| compound | symmetry | method | ⟨d_NN⟩ [Å] | unit cell dimension a [Å] | average distance from Ga to its 4 nearest neighbors [Å] |
|---|---|---|---|---|---|
| Ga2SeS | P-6m2 | PBE+D3(BJ) | 2.417 | 3.695 | 2.428 |